First-principles data

compound & theory & remark & harmonic Gibbs free energy of adsorption at 10 Pa and 200 °C [eV] & harmonic Gibbs free energy of adsorption at 10 Pa and 300 °C [eV] & harmonic Gibbs free energy of adsorption at 10 Pa and 400 °C [eV] \\
\hline
ZrBr$_{3}$ on Al-terminated D0₂₃-ZrAl$_{3}$(110) & r2SCAN+rVV10//rev-vdW-DF2 & the same calculation in rev-vdW-DF2 missed its lab check on binding energies & -1.64 & -1.36 & -1.09 \\
CH3CH2CH2CH3 adsorbed on Al-terminated Ni2Al3(10-11) & rev-vdW-DF2 & this method missed its lab check on binding energies & 0.69 & 0.91 & 1.12 \\